Simulation summary

crystal	symmetry	case	method	remark	result
a-Si3N4 with 4.3 NH2/nm² and 4.3 NH/nm²	-	reaction C6H5S* + H2O → PhSH + OH* at a full inhibitor layer of benzenethiol (bound by PhSH + NH2* → C6H5S* + NH3; 3.4 per nm²), 1.16 nm² periodic slab, gas held at 10 Pa	transition-state theory on optB88-vdW//r²SCAN+rVV10	r2SCAN+rVV10 missed its lab check on layers' densities and losses; its edge-sharing tetrahedra may be unusually reactive; one patch of a glass that a learned potential made; the slab has a lower form	activation energy of the reaction from the adsorbed state, from the local Arrhenius slope at 250 °C 1.05 eV; lg(k/s⁻¹) for the reaction starting from the adsorbed state, 250 °C 2.3; log10 kr (reverse reaction, kr in s⁻¹) at 250 °C -3.4; Arrhenius activation energy for desorption of the gaseous product at 250 °C 0.73 eV; log10 of the desorption rate constant of the gaseous product in s⁻¹ at 250 °C 10.0; log10 of the reaction probability per impingement at T = 250 °C -11.7
wurtzite ZnO:Al with 12.5% cation-site substitution and 6.25% of cation sites vacant for charge compensation	-	fully relaxed Zn39Al6O48 supercell, one special quasi-random structure	HSE06 hybrid DFT	not checked against measurements	a 3.229 Å; c 5.170 Å
Ni5Al3	Cmmm	r2SCAN structure, axes c < a < b	r2SCAN meta-GGA	-	G/A (ballistic) across (001) 0.652 ×10¹⁵ S/m²; G/A (ballistic) across (100) 0.663 ×10¹⁵ S/m²; G/A (ballistic) across (010) 0.450 ×10¹⁵ S/m²; G/A (ballistic) across (110) 0.581 ×10¹⁵ S/m²; G/A (ballistic) across (101) 0.642 ×10¹⁵ S/m²; G/A (ballistic) across (011) 0.624 ×10¹⁵ S/m²
Rh2Si(102) surface	Pnma, No. 62	outer planes as cut: Rh/Rh/Rh/Rh at depths of 0.0/0.2/0.3/0.5 Å, axes: 5.5 × 3.9 × 7.4 Å	r²SCAN+rVV10//rev-vdW-DF2	not checked against measurements	WF 4.75 eV